Simulation summary

WC predicts that Al4B3As7 in Imm2 (remark: doubtful: it includes the strain energy of another functional's geometry) has a formation energy of -0.14 eV per atom.
LDA gives La2RhIn8 in P4/mmm (remark: doubtful: it includes the strain energy of another functional's geometry) a formation energy of -0.50 eV per atom.
MS0 predicts that hexagonal ZrWCrC in P$\bar{6}$m2 (remark: doubtful: it includes the strain energy of another functional's geometry) has a formation energy of 0.23 eV per atom.
PBEsol predicts that trigonal Hf$_3$CrAl$_2$C$_2$ in P3m1 has a formation energy of -0.55 eV per atom.
PBEsol predicts that tetragonal Cu$_2$YMnSe$_4$ in I$\bar{4}$2m has a formation energy of -0.59 eV per atom.
SevenNet-l3i5 (machine-learned potential) predicts that Pb2Sn2TeSSe2 in Cm (remark: doubtful: it includes the strain energy of another functional's geometry) has a formation energy of -0.42 eV per atom.
PET-MAD-S 1.6 (machine-learned potential) gives monoclinic Tl$_2$S$_5$ in C2/m a formation energy of -0.15 eV per atom.
HSE06 predicts that BaGd2Se3 in C2/m has a formation energy of -2.04 eV per atom.
rSCAN gives tetragonal AgHg$_2$AlS$_4$ in I$\bar{4}$2m (remark: doubtful: it includes the strain energy of another functional's geometry) a formation energy of -0.60 eV per atom.
rev-vdW-DF2 gives CaAgTeI in R-3m a formation energy of -1.15 eV per atom.
LDA predicts that CoPS3 in C2/m (remark: doubtful: it includes the strain energy of another functional's geometry) has a formation energy of -0.40 eV per atom.
PBEsol predicts that Zn3S2Se in R3m has a formation energy of -0.76 eV per atom.
PBEsol gives hexagonal CeLi$_2$Zn$_3$ in P6/mmm a formation energy of -0.10 eV per atom.
RPA@r²SCAN gives trigonal CuZnScO$_3$ in P3m1 a formation energy of -2.08 eV per atom.
HSE06 predicts that hexagonal InHF$_2$ in P6$_3$/mmc has a formation energy of -1.65 eV per atom.
LDA gives monoclinic CoNi$_2$ in C2/m (remark: doubtful: it includes the strain energy of another functional's geometry) a formation energy of 0.00 eV per atom.